Calculated properties

Compound & Case & Functional & Zr-H MBO (additional reactant–reactant bond) & sum of Hirshfeld charges on the atoms of the first reactant [e] \\
\hline
transition state for the gas-phase ligand-exchange reaction ZrCl$_4$ + Si$_2$H$_6$ → ZrHCl$_3$ + SiH$_3$SiH$_2$Cl & singlet-state reaction & ωB97X-D3(BJ) & 0.15 & -0.06 \\